| compound | method | contact coupling a of ¹³C at C1 [MHz] | nuclear memories per centre | Ramsey time T2* [µs] | Hahn-echo time T2 [ms] |
|---|---|---|---|---|---|
| NV⁻ colour centre in diamond strained by (+1.2, +1.2, 0)% with one back-position Si atom, 0.52% carbon-13 and 6% silicon-29 | PBE (216 sites) and PyCCE | 121 | 0.237 | 3.70 | 1.90 |